Simulation summary

formula & space group & case & functional & result \\
\hline
ZrS2 & R-3m & at 1.5 GPa & r2SCAN+D3(BJ) & lowest ω_opt(Γ) (< 0 if imaginary) 166.7 cm⁻¹ \\
AgPb2Br5 & C2/c & at 0.5 GPa & PBEsol & lowest ω_opt(Γ) (< 0 if imaginary) 22.05 cm⁻¹; mean electronic dielectric constant ε∞ 6.662; static refractive index n(0) averaged over directions 2.581 \\
full-Heusler Co2MnGa & - & +1% biaxial strain in the (111) plane & PBEsol & lowest ω_opt(Γ) (< 0 if imaginary) 223.1 cm⁻¹ \\
YSc3C2Te2 & P3m1 & - & SevenNet-0 (machine-learned potential) & lowest ω_opt(Γ) (< 0 if imaginary) 71.65 cm⁻¹ \\